Calculated properties

non-crystalline InGaZnO4 formed by cooling at 3 kelvin per picosecond, O atom (bonded to 2 In and 2 Zn; 2.51 Å from the defect) at an O vacancy (charge 0; the missing O was bonded to 2 In and 1 Zn; nearest metals In at 1.8 Å, In at 1.9 Å, Zn at 2.0 Å, Ga at 3.0 Å and Zn at 3.4 Å) / HSE06 on r2SCAN geometries (remark: such values missed their lab check; a learned potential made the glass) / electric quadrupole coupling constant C_Q of the O-17 nucleus -4.79 MHz